| formula | space group | case | theory | calculated energy band gap [eV] |
|---|---|---|---|---|
| tetragonal ordered Zr0.5Ti0.5N | P4/mmm, No. 123 | - | HSE06 | 0.00 |
| rhombohedral LuAl2Ga2N5 | R3m, No. 160 | - | PBEsol | 2.22 |
| Ba2InRh3O8 | R3m | - | PBE0-1/3 | 4.57 |
| trigonal In3Al3NP5 | P3m1, No. 156 | +0.5% uniaxial strain along [1-100] | HSE06 | 0.29 |